Calculations on the reaction Fe(CO)5 → Fe(CO)4* + CO (neutral ligand's displacement) on hydroxylated (0001) surface of α-Al2O3 with a bridging OH density of 15.3 nm⁻² (1.37 nm² cell) with r2SCAN+rVV10 yield an interatomic distance of the newly created Fe-O bond in the reaction product of 2.14 angstrom.